Simulation summary

## an N dangling bond (backed by two Si) near the interface of nitrided SiO2 on Si(110), 0.2 Å into the Si from interface 2, Fermi level at the VBM of Si, against H2 molecules
hybrid DFT (HSE06) results
remark: one site in one model; not checked against measurements
defect formation energy from the H-passivated site, charge state -1: 2.54 eV